r2SCAN+rVV10 predicts that Mg and Hf co-doped wurtzite Al₀.₇₅Sc₀.₂₅N (2.08% and 2.08% of cation sites, respectively) (no applied stress, one quasirandom Al₃₄Sc₁₂HfMgN₄₈ supercell, single-domain homogeneous reversal by way of the h-BN-type structure) (remark: not checked against measurements) has a switching barrier of 107.2 meV per formula unit, an energy of the reversed state relative to the start, with the dopants left in place of 7.0 meV per formula unit and a spontaneous polarization (half the charge switched along c) of 114.9 μC/cm².
LDA gives wurtzite BeO containing 4.17 at.% magnesium relative to total cations (stress-free, one Be₄₆Mg₂O₄₈ SQS, most favourable unconstrained ferroelectric reversal path identified in a cell of 48 f.u.) (remark: not checked against measurements) a switching barrier of 56.6 meV per formula unit.
HSE06 on r2SCAN+rVV10 geometries predicts that polar orthorhombic (Pca21) ZrO2 with In on 6.25% of the cation sites and compensating vacancies on 1.56% of the O sites ((111) film at +2% biaxial strain, one quasi-random Zr30In2O63 cell, uniform polarization reversal with the polar and spacer layers swapping roles) (remark: not checked against measurements) has a switching barrier of 23.4 meV per formula unit.
r²SCAN gives polar orthorhombic (Pca21) ZrO₂ with N on 1.56% of the anion sites and F on 1.56% of the anion sites (stress-free Zr₃₂O₆₂NF supercell, lowest-barrier unconstrained polarization reversal pathway found in 32 f.u.) (remark: not checked against measurements; its saddle is one of uniform reversal) a switching barrier of 41.1 meV per formula unit.
r2SCAN+rVV10 gives Mg and Mo co-doped wurtzite AlN (37.5% and 12.5% of cation sites, respectively) (stress-free, one Al₂₄Mg₁₈Mo₆N₄₈ SQS, most favourable unconstrained ferroelectric reversal path identified in a cell of 48 f.u.) (remark: not checked against measurements; an electronic state is unsure; a structure has almost no gap, so the k-mesh may be too coarse; the saddle is unconfirmed; a structure wasn't relaxed in its final electronic state; sensitive to the k-mesh or electronic state) a switching barrier of 28.0 meV per formula unit.
GGA-PBEsol gives wurtzite Zn₀.₆₇Mg₀.₃₃O containing 16.7 at.% calcium relative to total cations (no applied stress, one quasirandom Zn₂₄Mg₁₆Ca₈O₄₈ supercell, single-domain homogeneous reversal by way of the h-BN-type structure) (remark: not checked against measurements; probably an upper bound) a switching barrier of 29.5 meV per formula unit.
HSE06 on r2SCAN+rVV10 geometries predicts that wurtzite ZnO containing 8.33 at.% calcium relative to total cations (biaxially strained (-1%) (0001) film, single Zn₄₄Ca₄O₄₈ SQS, coherent polarization reversal through the layered hexagonal phase) (remark: not checked against measurements) has a switching barrier of 299.2 meV per formula unit.
LDA predicts that vacancy-compensated Y-doped Pca2₁ HfO₂, Y on 6.25% of cation sites and vacancies on 1.56% of O sites ((001) film, +1% biaxial strain, Hf₃₀Y₂O₆₃ SQS cell, homogeneous polarization switching with polar and spacer layers interchanged) (remark: not checked against measurements) has a switching barrier of 43.4 meV per formula unit, an energy of the reversed state relative to the start, with the dopants left in place of 15.2 meV per formula unit and a spontaneous polarization (half the charge switched along c) of 49.0 μC/cm².
r²SCAN predicts that vacancy-compensated Sc-doped Pca2₁ HfO₂, Sc on 6.25% of cation sites and vacancies on 1.56% of O sites ((001) film under -2% biaxial strain, one quasirandom Hf₃₀Sc₂O₆₃ supercell, lowest of the unconstrained polarization-reversal paths found, 32 f.u. reversed) (remark: not checked against measurements; the path passes a structure below both polar states) has a switching barrier of 28.8 meV per formula unit.
r2SCAN+rVV10 predicts that Ti-doped polar orthorhombic HfO₂ (Pca2₁) with Ti on 12.5% of cation sites ((001) film with εxx = εyy = 0% in the film plane, one Hf₂₈Ti₄O₆₄ SQS supercell, homogeneous reversal via space group Pbcm, O atoms traversing the cation planes) (remark: not checked against measurements) has a switching barrier of 138.2 meV per formula unit, an energy of the reversed state relative to the start, with the dopants left in place of -0.1 meV per formula unit and a spontaneous polarization (half the charge switched along c) of 69.8 μC/cm².
r2SCAN+rVV10 gives Ce-doped polar orthorhombic Hf₀.₅Zr₀.₅O₂ (Pca2₁) with Ce on 12.5% of cation sites (biaxially strained (0%) (001) film, single Hf₁₄Zr₁₄Ce₄O₆₄ SQS, coherent polarization reversal through the tetragonal structure) (remark: not checked against measurements) a switching barrier of 42.3 meV per formula unit, an energy of the reversed state relative to the start, with the dopants left in place of 3.5 meV per formula unit and a spontaneous polarization (half the charge switched along c) of 48.2 μC/cm².
r²SCAN predicts that wurtzite AlN with Ca on 16.7% of the cation sites and Ge on 16.7% of the cation sites (stress-free, one quasi-random Al32Ca8Ge8N48 cell, uniform polarization reversal through the layered hexagonal structure) (remark: not checked against measurements) has a switching barrier of 310.6 meV per formula unit, an energy of the reversed state relative to the start, with the dopants left in place of -9.8 meV per formula unit and a spontaneous polarization (half the charge switched along c) of 125.6 μC/cm².
LDA gives Ca and Zr co-doped wurtzite AlN (8.33% and 8.33% of cation sites, respectively) ((0001) film under -3% biaxial strain, one quasirandom Al₄₀Ca₄Zr₄N₄₈ supercell, lowest of the unconstrained polarization-reversal paths found, 48 f.u. reversed) (remark: not checked against measurements) a switching barrier of 77.3 meV per formula unit.
GGA-PBEsol gives Sr/W co-substituted Pca2₁ ZrO₂ (Sr on 3.12% of cation sites, W on 3.12% of cation sites) (fully relaxed at zero stress, one Zr₃₀SrWO₆₄ special quasirandom structure, uniform switching path that exchanges the polar and spacer layers) (remark: not checked against measurements) a switching barrier of 31.8 meV per formula unit, an energy of the reversed state relative to the start, with the dopants left in place of 0.4 meV per formula unit and a spontaneous polarization (half the charge switched along c) of 53.1 μC/cm².
LDA gives Hf₀.₅Zr₀.₅O₂ in the polar orthorhombic (Pca2₁) phase with anion-site N (3.12%) and compensating vacancies on 1.56% of the O sites ((111) film under +2% biaxial strain, one quasirandom Hf₁₆Zr₁₆O₆₁N₂ supercell, lowest of the unconstrained polarization-reversal paths found, 32 f.u. reversed) (remark: not checked against measurements) a switching barrier of 31.4 meV per formula unit.
HSE06 on r2SCAN+rVV10 geometries predicts that vacancy-compensated Zn-doped Pca2₁ Hf₀.₅Zr₀.₅O₂, Zn on 3.12% of cation sites and vacancies on 1.56% of O sites ((111) film under 0% biaxial strain, one quasirandom Zr₁₆Hf₁₅ZnO₆₃ supercell, lowest of the unconstrained polarization-reversal paths found, 32 f.u. reversed) (remark: not checked against measurements) has a switching barrier of 38.0 meV per formula unit.
r²SCAN predicts that Ge-doped polar orthorhombic Hf₀.₂₅Zr₀.₇₅O₂ (Pca2₁) with Ge on 3.12% of cation sites (fully relaxed at zero stress, one Zr₂₄Hf₇GeO₆₄ special quasirandom structure, uniform switching path that exchanges the polar and spacer layers) (remark: not checked against measurements; another path to the same state is lower) has a switching barrier of 55.0 meV per formula unit.
HSE06 on r2SCAN+rVV10 geometries predicts that anion-substituted WZ AlN ([As] = 4.17% of anions) (stress-free Al₄₈N₄₆As₂ supercell, lowest-barrier unconstrained polarization reversal pathway found in 48 f.u.) (remark: not checked against measurements) has a switching barrier of 92.8 meV per formula unit.
GGA-PBEsol predicts that Zn and Zr co-doped wurtzite GaN (16.7% and 16.7% of cation sites, respectively) ((0001) film under -2% biaxial strain, one quasirandom Ga₃₂Zn₈Zr₈N₄₈ supercell, lowest of the unconstrained polarization-reversal paths found, 48 f.u. reversed) (remark: not checked against measurements) has a switching barrier of 97.0 meV per formula unit.
HSE06 on r2SCAN+rVV10 geometries gives polar orthorhombic (Pca21) HfO2 with Ce on 12.5% of the cation sites ((001) film at 0% biaxial strain, one quasi-random Hf28Ce4O64 cell, uniform polarization reversal through the tetragonal structure) (remark: not checked against measurements) a switching barrier of 58.7 meV per formula unit.
HSE06 on r2SCAN+rVV10 geometries gives vacancy-compensated Mg-doped Pca2₁ Hf₀.₅Zr₀.₅O₂, Mg on 6.25% of cation sites and vacancies on 3.12% of O sites (biaxially strained (-2%) (111) film, single Hf₁₅Zr₁₅Mg₂O₆₂ SQS, coherent polarization reversal through the tetragonal structure) (remark: not checked against measurements; the tetragonal structure is distorted) a switching barrier of 20.2 meV per formula unit.
r²SCAN predicts that wurtzite AlN with Ga on 8.33% of the cation sites and Gd on 8.33% of the cation sites (stress-free, one quasi-random Al40Ga4Gd4N48 cell, lowest unconstrained path found for polarization reversal in 48 formula units) (remark: not checked against measurements) has a switching barrier of 74.1 meV per formula unit.